First-principles data

Crystal & Space group & System & Theory & Remark & Result \\
\hline
Mg2HgZnS4 & I-42m & - & Meep, on r2SCAN with the gap of HSE06 & - & flat-lens zone efficiency η under 365 nm illumination 38.3 % \\
AlZnSbTe & Pmn21 & - & Meep, on r2SCAN with the gap of HSE06 & - & flat-lens zone efficiency η under 365 nm illumination 11.1 % \\
WZ indium(III) phosphide & - & - & Meep, on r2SCAN+rVV10 with the gap of HSE06 & - & flat-lens zone efficiency η under 365 nm illumination 12.2 % \\
bismuth scandium oxide (BiScO4) & P2/c & gap: HSE06, wavelength: 365, pitch: 164, height: 292 & an index that was given by hand & with an index that was given by hand & flat-lens zone efficiency η under 365 nm illumination 36.5 %; film refractive index at 365 nm 2.75; k_film(365 nm) 0.22 \\
Sc2Ge2O7 (scandium pyrogermanate) & P21/c & - & Meep, on r2SCAN with the gap of HSE06 & - & flat-lens zone efficiency η under 365 nm illumination 45.5 % \\
Tl3AsO4 (thallium(I) arsenate) & P63 & gap: G0W0, wavelength: 365, pitch: 164, height: 292 & Meep, on r2SCAN with the gap of G0W0@r2SCAN & - & flat-lens zone efficiency η under 365 nm illumination 69 % \\
BiScO3 & C2/c & gap: G0W0, wavelength: 365, pitch: 164, height: 292 & Meep, on r2SCAN with the gap of G0W0@r2SCAN & - & flat-lens zone efficiency η under 365 nm illumination 82.5 % \\
G-type lanthanum disilicate & - & - & Meep, on r2SCAN with the gap of HSE06 & - & flat-lens zone efficiency η under 365 nm illumination 34.9 % \\
Zn(N3)2 (zinc azide) & C2 & - & Meep, on r2SCAN with the gap of HSE06 & - & flat-lens zone efficiency η under 365 nm illumination 49.4 % \\
Sr3LaNb3O12 & R3 & - & Meep, on r2SCAN with the gap of HSE06 & - & flat-lens zone efficiency η under 365 nm illumination 73.9 % \\
B6As & R-3m & gap: HSE06, wavelength: 365, pitch: 164, height: 292 & an index that was given by hand & with an index that was given by hand & flat-lens zone efficiency η under 365 nm illumination 89 %; film refractive index at 365 nm 2.75; k_film(365 nm) 0.00 \\
La2Sn2O7 (lanthanum stannate) & P21/c & - & Meep, on r2SCAN with the gap of HSE06 & - & flat-lens zone efficiency η under 365 nm illumination 60.9 % \\
monoclinic lanthanum oxyorthosilicate & - & - & Meep, on r2SCAN with the gap of HSE06 & - & flat-lens zone efficiency η under 365 nm illumination 45.5 % \\
Sc2GeO5 & C2/c & - & Meep, on r2SCAN with the gap of HSE06 & - & flat-lens zone efficiency η under 365 nm illumination 45.7 % \\
calcite-type ScBO3 & R-3c & - & Meep, on r2SCAN with the gap of HSE06 & - & flat-lens zone efficiency η under 365 nm illumination 42.3 % \\
wurtzite GaP & P63mc & gap: HSE06, wavelength: 365, pitch: 164, height: 292 & an index that was given by hand & with an index that was given by hand & flat-lens zone efficiency η under 365 nm illumination 12 %; film refractive index at 365 nm 3.99; k_film(365 nm) 0.85 \\